First-principles data

formula	space group	case	theory	remark	result
the gas-phase dissociative ionization e⁻ + RhI3 → RhI2 + I⁺ + 2 e⁻	-	-	B2GP-PLYP-D3(BJ)//ωB97X-D3(BJ)	not checked against measurements; includes a large, rough spin-orbit shift; a ground state's spin is unsure	thermodynamic threshold energy at 0 K 12.54 eV
reaction Rh(acac)(cod)* + O* → Rh(cod)* + CH3C(O)2CHC(CH3)O* on Rh(111)	-	acac: acetylacetonate, cod: 1,5-cyclooctadiene	rev-vdW-DF2	this method puts whole depositions too far uphill	energy of reaction with all species adsorbed separately 0.91 eV
clean TiN (100) facet	-	reaction WCl5 → WCl4* + Cl* at a full inhibitor layer of acetylacetone (enol) (bound by Hacac → C5H7O2* + ½ H2; 3.4 per nm²), less one molecule per cell,, 1.78 nm² surface unit cell	rev-vdW-DF2//r2SCAN+rVV10	not checked against measurements; its electronic state is in doubt	energy change of reaction from isolated reactants to adsorbed products -3.57 eV
Al(CH3)3I(a) + MoO2I(a) → Al(CH3)2I(a) + MoO2(CH3)I(a) on a Mo(321) surface	-	-	rev-vdW-DF2	this method puts whole depositions too far uphill	energy of reaction with all species adsorbed separately -1.34 eV
bimolecular gas-phase abstraction step CH3 + MoOCl3 → CH3Cl + MoOCl2	-	-	PBE0-D3(BJ)//ωB97X-D3(BJ)	the same calculation in ωB97M-V missed its lab check on transition metals' reaction enthalpies	ΔHr(T = 298 K) -24.5 kJ mol⁻¹
gaseous RhBr2⁻	-	triplet, anion of: rhodium dibromide	B2GP-PLYP-D3(BJ)//ωB97X-D3(BJ)	the singlet is spin-contaminated, so the true gap is probably about twice this	electronic energy of the singlet state with respect to the triplet state 0.47 eV
atomic N adlayer on Si-terminated CoSi2(111)	-	1.12 nm² surface supercell	RPBE//rev-vdW-DF2	not checked against measurements; the surface itself rearranges; lies above a mixture of thinner and denser layers in rev-vdW-DF2; may be far too high, as forms that rebuild the surface were set aside	adlayer formation energy per adsorbate at 8.1/nm², with gas-phase N2 as the reference state 0.42 eV; adlayer formation energy per adsorbate at 9.9/nm², with gas-phase N2 as the reference state 0.17 eV
the gas-phase dissociation SiF2(SMe)⁺ → SiF(SMe) + F⁺	-	-	ωB97M-V//ωB97X-D3(BJ)	not checked against measurements	dissociation energy (T = 0 K) 14.46 eV
a single Mo adatom on Ru(0001) with W in a quarter of its top layer	-	-	r2SCAN+rVV10	the added element's arrangement is assumed	distance to the closest Ru atom at the energetically most favorable site 2.33 Å; vertical distance above the outermost atom of the clean surface, at the minimum-energy site 1.76 Å; Bader charge at the most stable site 0.50 e; abs(μ_spin) on the adatom (Hirshfeld, lowest site) 0.00 μB
a-In–Ga–Zn–O with cation ratio In:Ga:Zn = 3:1:2	-	In atom (bonded to 5 O at 2.03 to 2.40 Å), defect-free quenched configuration #1	HSE06 on r2SCAN geometries	such values missed their lab check, which had only other elements; a learned potential made the glass	quadrupole coupling constant C_Q of ¹¹⁵In -380 MHz
InGaZnO4 in a low-density amorphous state at 5.24 g/cm³	-	O atom (bonded to 1 In, 1 Ga and 1 Zn; 3.53 Å from the defect) at an O vacancy holding two H (charge +2; as one H on metal and a hydroxyl; the missing O was bonded to 2 Ga and 2 Zn; nearest metals Ga at 1.8 Å, Ga at 1.9 Å, Zn at 2.6 Å, Zn at 3.4 Å and Zn at 3.6 Å)	r²SCAN	not checked against measurements; a learned potential made the glass; includes a lasting rearrangement of the glass; without the cell's charged background, about 0.2 eV higher per unit of positive charge; with the core hole its sign may differ	initial-state chemical shift of the O 1s binding energy from its mean in the defect-free film -0.30 eV; initial-state contribution to the O 1s binding energy shift, referenced to the same atom with no defect present -0.01 eV
a bilayer of α-In2Se3-type In2S3 (fourfold side up) on α-In2Se3-type In2S3 (fourfold side down) sliding from AbBcA BaCcB to AbBcA CbAaC stacking	-	sites lettered from the bottom, anions in capitals	optB86b-vdW	not checked against measurements	monolayer C11^2D 78.9 N/m; monolayer C12^2D 28.6 N/m
surface reaction Cp(ads) → CHCHCHCHCH(ads) on W(110)	-	-	harmonic transition-state theory on optB88-vdW//rev-vdW-DF2	the same calculation in rev-vdW-DF2 missed its lab check on barriers	lg(k_fwd/s⁻¹) at 200 °C 8.0; lg(k_fwd/s⁻¹) at 300 °C 8.9; lg(k_fwd/s⁻¹) at 400 °C 9.5; log10 of the reverse rate coefficient in s⁻¹ at 300 °C 2.5
sinoite (Si2ON2)	-	Ca_Si, using elemental reference phases for the atomic chemical potentials	HSE06	not checked against measurements	E_form (EF at midgap) 3.86 eV; favored charge state for the Fermi level at the gap center -2 e; E_form at the VBM (q = 0) 6.67 eV; E_form at the VBM (q = -1) 8.17 eV; E_form at the VBM (q = -2) 10.46 eV
methylated amorphous SiO2 with 2.8 × 10¹⁴ Si-CH3/cm² and 1.4 × 10¹⁴ OH/cm² (SiOCH model)	-	reaction HCOOH → O2CH* + H* (by O-H scission, opening one of the surface's Si-O bonds), 1.45 nm² surface unit cell, gas-phase pressure of 10 Pa	transition-state theory on r2SCAN+rVV10	this method missed its lab check on sticking probabilities; one patch of a glass that a learned potential made; the slab may have a lower form; with estimated vibrations	log₁₀ of the Arrhenius prefactor for the surface reaction starting from the adsorbed state, in s⁻¹, at 250 °C 11.4; log k (base 10, k in s⁻¹) for the surface reaction from the adsorbed state at 250 °C -4.4
gas-phase reaction MoOF4 + HOSiH2OSiH2OH → MoO(OSiH2OSiH2OH)F3 + HF	-	second reactant: a molecular model of a pair of neighbouring silanols; surface modeled: silica	ωB97X-D3(BJ)	-	H-O Mayer bond order (longer reacting bond in the second reactant) 0.93
the gas-phase dissociation MoHCl3 → MoHCl2 + Cl	-	-	ωB97M-V//ωB97X-D3(BJ)	not checked against measurements	0 K bond dissociation energy 3.82 eV
β-Si3N4(0001) with 6.0 NH2/nm² and 6.0 NH/nm²	-	band of the antisymmetric N-H stretch of NH2 bonded to Si (2 modes per cell) at the reacting site after the step N-H* + Hf(NMe2)4 → N-Hf(NMe2)3* + HNMe2, 1.5 nm² supercell	PBEsol	not checked against measurements; the product may have lower forms; rough, from few k-points	IR intensity per cell summed over both in-plane directions 49 km/mol
a-In–Ga–Zn–O with cation ratio In:Ga:Zn = 3:1:1	-	O atom (bonded to 3 In; to 4 In without the defect; 3.22 Å from the defect) at interstitial H (charge -1; as H on metal; nearest metals In at 1.8 Å, Ga at 1.9 Å, In at 2.8 Å, In at 3.0 Å and In at 3.2 Å)	LAK on r2SCAN geometries	such values missed their lab check; a learned potential made the glass; usually not the lowest form at this charge	¹⁷O C_Q 2.63 MHz
MgO	-	B_O, +3 charge state, B relaxes to an interstitial-like position next to the vacated site, phonon scattering by free carriers not included	HSE06 (partly with r2SCAN force constants) + T-matrix and Boltzmann transport	the same calculation in r2SCAN missed its lab check on dopants that give free carriers; the defect's scattering is probably a little low	lattice thermal conductivity at room temperature for a defect concentration of 1 × 10¹⁷ cm⁻³ 54.8 W/mK; lattice thermal conductivity at room temperature for a defect concentration of 1 × 10¹⁸ cm⁻³ 54.5 W/mK; phonon contribution to the thermal conductivity at room temperature with 1 × 10¹⁹ defects per cm³ 51.2 W/mK; phononic thermal conductivity at room temperature with 1 × 10²⁰ defects per cubic centimeter 35.3 W/mK; phonon heat conductivity for 1 × 10²¹ defects per cubic centimeter at room temperature 14.7 W/mK
a-HfO2 with a surface OH coverage of 6.7 per nm²	-	(cyclopentadienyl)tris(dimethylamido)hafnium adsorbed on a full inhibitor layer of methanesulfonic acid (bound by MeSO3H + OH* → CH3SO3* + H2O; 4.2 per nm²), 1.19 nm² surface unit cell, gas-phase pressure of 10 Pa	transition-state theory on ωB97M-V//r2SCAN+rVV10	not checked against measurements; one patch of a glass that a learned potential made; with estimated vibrations	log10 θ_mol,eq (fractional, non-reactive) at 250 °C -7.6
(In, Nb)-codoped t-HfO2 (P42/nmc) with dopants on 3.12% and 3.12% of cation sites, respectively	-	stress-free, Hf30InNbO64 SQS supercell, one configuration	r2SCAN+rVV10	-	effective coordination number around O 3.2; mean bond length at O sites 2.129 Å
bare AlN(10-10)	-	C atom (in C6H18HfN3; bonded to 3 H and N; C-N 1.46 Å) of the adsorbed product of the step Hf(NMe2)4 → Hf(NMe2)3* + NMe2*, coverage 1.08 per nm²	HSE06 ΔSCF on r2SCAN+rVV10 geometries	not checked against measurements; the product may have lower forms	C 1s BE shift from C attached to 3 H and one N in TDMAHf vapor -0.69 eV
clean (110) InP	-	reaction Ga(CH3)3(g) → Ga(CH3)2* + CH3* (dissociative adsorption; Ga(CH3)2 goes to the P atom and CH3 to the In atom) at two bonded surface atoms (bare In and bare P), 1.47 nm² surface cell	rev-vdW-DF2//r2SCAN+rVV10	not checked against measurements	pre-reaction adsorption energy (negative = energetically favorable) -1.03 eV; relative energy of the product (non-interacting reactants taken as zero) -1.11 eV
gaseous In(NH2)3	-	-	PBE0-D3(BJ)	-	In-N bond distance, center to ligand 2.026 Å; partial charge on the central In from IAO population analysis 1.15 e; q_Bader(In), central atom 1.61 e
SiHCl3 + N2H4 → SiHCl2NHNH2 + HCl protolysis transition state in the gas phase	-	singlet reaction channel	ωB97X-D3(BJ)	-	imaginary frequency magnitude 162 cm-1; net Hirshfeld charge on the first reactant moiety -0.29 e
reaction SiH4* + F* → SiH3* + HF* on Mo/Si-terminated tetragonal MoSi2(110)	-	-	harmonic transition-state theory on r2SCAN+rVV10//rev-vdW-DF2	the same calculation in rev-vdW-DF2 missed its lab check on barriers	log10 of the forward rate constant in site⁻¹ s⁻¹ at 200 °C and unit coverages 0.5; log10 of the forward rate constant in site⁻¹ s⁻¹ at 300 °C and unit coverages 2.6; log10 of the forward rate constant in site⁻¹ s⁻¹ at 400 °C and unit coverages 4.1; log10 of the reverse rate constant in s⁻¹ at 300 °C, per site at unit coverages 11.6
a shorted capacitor of wurtzite AlN (0001) between N-ended WN(0001) electrodes	-	8 cation planes thick, NiAs-type WN strained to fit the film, abrupt single-domain model, planes counted from the interface that the polarization points away from	r2SCAN+rVV10	not checked against measurements; an electrode reconstructed	layer-averaged cation Bader charge (cation layer 1) 2.40 e; layer-averaged cation Bader charge (cation layer 2) 2.40 e; layer-averaged cation Bader charge (cation layer 3) 2.40 e; layer-averaged cation Bader charge (cation layer 4) 2.40 e; layer-averaged cation Bader charge (cation layer 5) 2.40 e; layer-averaged cation Bader charge (cation layer 6) 2.40 e
HfO2:Y (Pca2₁, 6.25% cation-site substitution, 1.56% of O sites vacant for charge balance)	-	(111) film, εxx = εyy = +3%, single SQS cell (Hf30Y2O63)	HSE06 on r2SCAN+rVV10 geometries	not checked against measurements	theoretical bandgap (counting any defect levels) 5.10 eV
aqueous equilibrium [Ag(CN)2]⁻ + CN⁻ ⇌ [Ag(CN)3]²⁻	-	ligand, in any protonation state: cyanide	ωB97M-V/SMD//B3LYP-D4 with 12 explicit outer waters plus a DLPNO-CCSD(T) correction found without them	the same calculation in ωB97M-V/SMD missed its lab check; the method's mean absolute error on like measurements is 2.3 log units	lg K for complex formation at 25 °C 2.7
gaseous BH2OH	-	10 Pa in N2 carrier gas at 100 Pa	unimolecular rate theory on CCSD(T)//PBE0-D3(BJ)	the same calculation in ωB97M-V missed its lab check on main-group rates	log10 of the total rate of unimolecular breakdown in one step, in s⁻¹, at 100 °C -21.4; log10 of the total rate of unimolecular breakdown in one step, in s⁻¹, at 200 °C -14.4; log10 of the total rate of unimolecular breakdown in one step, in s⁻¹, at 300 °C -9.9; log10 of the total rate of unimolecular breakdown in one step, in s⁻¹, at 400 °C -6.7; temperature for a total one-step unimolecular decomposition rate of 0.01 s⁻¹ 645 °C
cubic Ni	Fm-3m	gold impurity atom on the (111) facet, substitutional Au on an edge Ni site of the {100}-microfaceted (A) step of unreconstructed (557), terrace width 12.0 Å, Au spacing 7.3 Å along the step	RPBE on rescaled PBEsol geometries	-	magnetic moment on the Au atom 0.0 μB